a-ZrF$_{4}$, top Zr atom (originally bonded to 6 F) carrying 3 Br (the surface has 3 F fewer), 1.39 nm² surface cell
functional: r2SCAN+rVV10
remark: a state may be metastable; one site of one small amorphous model
q$_{Bader}$(Zr): 2.52 e
total ligand charge from Bader analysis: -1.60 e
outward displacement Δz of the zirconium atom: 0.24 Å
shortest bond distance from the Zr atom to the surface: 2.04 Å
number of bonds still linking the Zr atom to the surface: 4

surface-fluorinated monoclinic ZrO$_{2}$($\bar{1}$11) (F coverage: 18.0 atoms/nm²), top Zr atom (originally bonded to 6 F; already out on the surface, 6.4 Å from its lattice site) carrying 1 CH3CN, reconstructed surface, 1.33 nm² cell
functional: r2SCAN+rVV10
remark: includes a rearrangement of the surface; the surface has many rebuilt forms, and lower ones may exist; the surface is metastable, as it has a lower form
q$_{Bader}$(Zr): 2.83 e
total ligand charge from Bader analysis: 0.11 e
outward displacement Δz of the zirconium atom: -0.35 Å
shortest bond distance from the Zr atom to the surface: 2.16 Å
number of bonds still linking the Zr atom to the surface: 4